Calculated properties

formula, symmetry, system, method, result
Cd2ZnTe3, Cc, "As substituting for Te (site 2 of 3), 1 in 18", r²SCAN, cell parameter a 7.789 angstrom; cell length b 13.56 angstrom; lattice parameter c 7.787 angstrom; average distance from the impurity site to the 4 nearest atoms 2.545 angstrom; relative variation of the volume per atom -1.390 %
CoPt3Ni4, P4/mmm, -, r²SCAN, cell parameter a 2.681 angstrom; lattice parameter c 13.95 angstrom
LaFI2, -, "Bi_La in a sheet, sublattice concentration 1/9", r²SCAN, cell parameter a 4.313 angstrom; thickness t measured between outermost atomic centres 4.509 angstrom; average distance from the impurity site to the 3 nearest atoms 2.653 angstrom; ΔA_atom/A_atom 0.214 %
hafnium titanium tantalum nitride (HfTi2TaN4), "Pmm2, #25", -, r²SCAN, cell parameter a 3.006 angstrom; cell length b 5.310 angstrom; lattice parameter c 5.178 angstrom
barium scandium copper selenide (BaScCuSe3), "P21/m, #11", -, HSE06, cell parameter a 8.500 angstrom; cell length b 4.058 angstrom; lattice parameter c 9.157 angstrom; calculated density 5.314 g cm⁻³; ⟨dNN⟩ 2.686 angstrom; lattice angle β of the conventional cell 107.2 degrees
bismuth indium nickel oxide (BiInNi2O6), "R3, #146", -, r²SCAN, cell parameter a 5.314 angstrom; lattice parameter c 13.25 angstrom
magnesium cadmium sulfide (MgCd2S3), "Immm, #71", "P_S (site 2 of 2), sublattice concentration 1/15", r²SCAN, cell parameter a 3.789 angstrom; cell length b 5.401 angstrom; lattice parameter c 11.45 angstrom; average distance from the impurity site to the 6 nearest atoms 2.676 angstrom; relative variation of the volume per atom 0.224 %
15R-SiC, "R3m, #160", "Ge_Si (site 5 of 5), sublattice concentration 1/35", r²SCAN, cell parameter a 3.083 angstrom; lattice parameter c 37.83 angstrom; average distance from the impurity site to the 4 nearest atoms 1.960 angstrom; relative variation of the volume per atom 0.431 %
cobalt phosphide (Co7P4), "P-6m2, #187", -, PBEsol, cell parameter a 6.500 angstrom; lattice parameter c 3.173 angstrom
Hf2SnS3Se3, "P3m1, #156", "Al_Sn, sublattice concentration 1/4", r2SCAN+D3(BJ), cell parameter a 3.689 angstrom; lattice parameter c 17.76 angstrom; average distance from the impurity site to the 6 nearest atoms 2.472 angstrom; relative variation of the volume per atom -3.047 %
La-Ag-In-Al compound La2Ag3InAl4, "P-4m2, #115", "Zn_Ag (5-fold site), sublattice concentration 1/12", r²SCAN, cell parameter a 4.447 angstrom; lattice parameter c 11.00 angstrom; average distance from the impurity site to the 5 nearest atoms 2.569 angstrom; relative variation of the volume per atom -0.460 %
ordered Hf0.5Ti0.5Te2, "Imma, #74", -, r²SCAN, cell parameter a 7.944 angstrom; cell length b 8.089 angstrom; lattice parameter c 11.32 angstrom; calculated density 6.730 g cm⁻³; ⟨dNN⟩ 2.818 angstrom; minimum nearest-neighbour distance 2.803 angstrom